Calculated properties

Cs4Li3AgTi2Te8 (C2), -2% biaxial strain in the (001) plane
functional: mBJ
calculated lowest direct bandgap: 1.772 eV